Simulation summary

rev-vdW-DF2//r²SCAN+rVV10 gives the removal of one surface atom as PdO(g) on O/Pd(111) with 5.1 O atoms nm⁻² adsorbed on the originally clean surface (0.79 nm² cell) (remark: not checked against measurements; a rebuilt layer, which a real surface needn't reach; an upper bound; its electronic state is in doubt; r2SCAN+rVV10's magnetism here may be an artefact) an energy required for removal at the least strongly held site found, any ligands being taken from the surface of 5.62 eV.
RPBE//r²SCAN+rVV10 predicts that the removal of one surface atom as Rh(g) on initially bare Rh(100), after adsorbing 0.9 Cl per nm² (1.15 nm² cell) (remark: not checked against measurements; an upper bound) has an energy required for removal at the least strongly held site found, any ligands being taken from the surface of 5.27 eV.
rev-vdW-DF2//r²SCAN+rVV10 gives the removal of one surface atom as SiI4(g) on initially bare 4H-SiC(112̄0) after adsorption of 7.5 I per nm² (1.07 nm² cell) (remark: not checked against measurements; an upper bound) an energy required for removal at the least strongly held site found, any ligands being taken from the surface of 3.03 eV.
RPBE//r²SCAN+rVV10 gives the removal of one surface atom as Ru(g) on initially bare Ru(10-10), after adsorbing 1.1 Cl per nm² (0.92 nm² cell) (remark: not checked against measurements; an upper bound; its electronic state is in doubt; r2SCAN+rVV10's magnetism here may be an artefact) an energy required for removal at the least strongly held site found, any ligands being taken from the surface of 7.09 eV.